Simulation summary

Sr2PdO3 in Immm, +2% uniaxial strain along [001], other dimensions held
functional: HSE06@PBE
calculated energy gap: 1.84 eV

monoclinic BiTaBr8 in P2/m, no. 10
functional: PET-OMat-S+D3(BJ) (machine-learned potential)
Hill shear modulus: 6.73 GPa
E_VRH: 17.33 GPa
ν_VRH: 0.288